First-principles data

According to RPBE, hafnium niobium oxide (Hf2NbO6) (P-3m1) (+0.75% uniaxial strain parallel to [1-100]) has a density of states within about 0.2 eV of the Fermi energy of 0.689 states/eV per atom.

According to DFT (PBEsol), TaWCo6 (P-6m2) has a density of states within about 0.2 eV of the Fermi energy of 0.935 states/eV per atom.

According to DFT (r2SCAN), hafnium nitride (HfN) (Fm-3m) (keeping the TiN lattice) has a density of states within about 0.2 eV of the Fermi energy of 0.240 states/eV per atom and an average Fermi velocity of 12.99 10⁵ m/s.

At the DFT (PBE) level, an isolated sheet of Cl2HfMoN2 shows a density of states within about 0.2 eV of the Fermi energy of 0.342 states/eV per atom.

According to PW91, AsEuNSn (P3m1) (remark: doubtful) has a density of states within about 0.2 eV of the Fermi energy of 0.667 states/eV per atom and a spin polarization near E_F of -1.38 %.

At the DFT (PBE) level, MgAg4Cd2Sn intermetallic (R-3m) (-1% uniaxial strain parallel to [0001]) shows a density of states within about 0.2 eV of the Fermi energy of 0.269 states/eV per atom, an energy relative to the unstrained structure of 0.703 meV/atom and a stress along the uniaxial loading direction (positive for tension) of -0.814 GPa.

According to DFT (r2SCAN), ClMgNiP (I-4m2) has a density of states within about 0.2 eV of the Fermi energy of 0.779 states/eV per atom.

At the DFT (PBE) level, GeSiTiZr (Pm) (P = 9 GPa) shows a density of states within about 0.2 eV of the Fermi energy of 0.252 states/eV per atom.

According to DFT (PBEsol), silver copper manganese antimonide (AgCuMn2Sb2) (P-4m2) has a density of states within about 0.2 eV of the Fermi energy of 0.545 states/eV per atom and a maximum site-projected spin moment of 3.522 μ_B.

At the WC level, δ-AuSn (ε = +2% along [11-20], all other strain components zero) shows a density of states within about 0.2 eV of the Fermi energy of 0.328 states/eV per atom and an average Fermi velocity of 11.51 10⁵ m/s.

According to rSCAN, NiAs-type NbS (P63/mmc) has a density of states within about 0.2 eV of the Fermi energy of 1.047 states/eV per atom and an average Fermi velocity of 3.201 10⁵ m/s.

According to DFT-LDA, Co3Au3Sn2 (P-6m2) has a density of states within about 0.2 eV of the Fermi energy of 1.154 states/eV per atom, a spin polarization near E_F of -42.56 % and a maximum site-projected spin moment of 0.796 μ_B.

At the DFT (r2SCAN) level, PtCu5Al2 intermetallic (R-3m) (P = 2 GPa) shows a density of states within about 0.2 eV of the Fermi energy of 0.242 states/eV per atom.

According to RPBE, C15 Cu2Mg (P = 20 GPa) has a density of states within about 0.2 eV of the Fermi energy of 0.401 states/eV per atom.

At the DFT (r2SCAN) level, Ni2MnTl (Fm-3m) shows a density of states within about 0.2 eV of the Fermi energy of 0.740 states/eV per atom, an average Fermi velocity of 4.249 10⁵ m/s, a spin polarization near E_F of -50.05 % and a maximum site-projected spin moment of 3.876 μ_B.

At the DFT (PBEsol) level, epsilon-FeSi-type NiSi shows a density of states within about 0.2 eV of the Fermi energy of 0.335 states/eV per atom.